1. ScFeGe in P4/nmm, Pt-for-Fe substitution (PtFe), substituted fraction x = 1/8: HSE12 density of states within about 0.4 eV of the Fermi energy 0.272 states/eV per atom, spin polarization P close to the Fermi level -39.68 %, total spin magnetic moment of the cell 20.39 μ_B, maximum local spin moment 3.116 μ_B
2. HfTaVSi6 in P2, As-for-Si substitution (As_Si) (next to 1 Hf, 5 Si, 1 Ta and 3 V), substituted fraction x = 1/24: DFT-PBEsol density of states within about 0.4 eV of the Fermi energy 0.304 states/eV per atom